DFT results

the H interstitial near the amorphous HfO2/monolayer WSe2 interface (0.4 Å into the monolayer WSe2 from interface 1, bonded to 1 O at charge +1, bonded to 1 Hf at charge -1) was studied in HSE06+D3(BJ) (remark: one site in one model; shallow levels aren't counted; its depth differs with its charge), where its stable charge with the Fermi level at the VBM of monolayer WSe2 equals 1 e and its stable charge with the Fermi level at the CBM of monolayer WSe2 equals -1 e.